compound; space group; system; theory; result
KLiSe; P4/nmm; start: r²SCAN; G₀W₀@r2SCAN; "least direct gap by G0W0 from r2SCAN 4.55 eV; excess of the least direct gap over the band gap by G0W0 from r2SCAN 0.00 eV"
scheelite-type NaIO4; -; -; G0W0 with the Bethe-Salpeter equation (from r2SCAN); "calculated optical gap by G0W0 and the Bethe-Salpeter equation 3.60 eV; energy of the lowest direct exciton by G0W0 and the Bethe-Salpeter equation 3.61 eV; calculated binding energy of the exciton that the optical gap counts 1.43 eV"